{"formula": "abstraction RhCl(PF3)2(g) + SiCl3(g) → Rh(PF3)2(g) + SiCl4(g)", "xc": "ωB97X-D3(BJ)", "Hirshfeld charge of Rh in the first product [e]": 0.07, "length of the newly formed Si–Cl bond in the second product [Å]": 2.02, "MBO(Si–Cl) for the new bond in the second product": 1.25, "net charge on Si in the second product from Hirshfeld population analysis [e]": 0.34}
{"formula": "abstraction reaction RhF6 + H → RhF5 + HF in the gas phase", "xc": "ωB97X-D3(BJ)", "Hirshfeld charge of Rh in the first product [e]": 0.99, "length of the newly formed H–F bond in the second product [Å]": 0.93, "MBO(H–F) for the new bond in the second product": 0.97}
{"formula": "gas-phase abstraction Rh(acac)(cod) + OH → Rh(cyclo[CH2CH2CHCHCH2CHCHCH])(acac) + H2O", "case": "acac: acetylacetonate, cod: 1,5-cyclooctadiene", "xc": "ωB97X-D3(BJ)", "Hirshfeld charge of Rh in the first product [e]": 0.35, "length of the newly formed O–H bond in the second product [Å]": 0.96, "MBO(O–H) for the new bond in the second product": 1.00, "net charge on O in the second product from Hirshfeld population analysis [e]": -0.33}
{"formula": "abstraction RhCl(CO)2(g) + SiH3(g) → Rh(CO)2(g) + SiH3Cl(g)", "xc": "ωB97X-D3(BJ)", "Hirshfeld charge of Rh in the first product [e]": 0.03, "length of the newly formed Si–Cl bond in the second product [Å]": 2.05, "MBO(Si–Cl) for the new bond in the second product": 1.13, "net charge on Si in the second product from Hirshfeld population analysis [e]": 0.34}
{"formula": "the gas-phase abstraction RhCl(PF3)2 + CH3 → Rh(PF3)2 + CH3Cl", "xc": "ωB97X-D3(BJ)", "Hirshfeld charge of Rh in the first product [e]": 0.07, "length of the newly formed C–Cl bond in the second product [Å]": 1.77, "MBO(C–Cl) for the new bond in the second product": 0.97, "net charge on C in the second product from Hirshfeld population analysis [e]": -0.08}
{"formula": "gas-phase abstraction Rh(acac)(cod) + H → Rh(CH3C(O)CHC(CH2)O)(cod) + H2", "case": "acac: acetylacetonate, cod: 1,5-cyclooctadiene", "xc": "ωB97X-D3(BJ)", "Hirshfeld charge of Rh in the first product [e]": 0.34, "newly formed H–H bond length in the second product [Å]": 0.76, "Mayer bond order of the new H-H bond in the second product": 1.00}